First-principles data

| formula | space group | theory | ΔE (lowest other structure found in a search minus this crystal, both relaxed by MLIP only) [meV per atom] |
|---|---|---|---|
| YFe(BO3)2 | R32 | a learned potential | -17 |